Cd3Mg2STe4 (R3m) | r2SCAN | volume: 32.5 Å³ per atom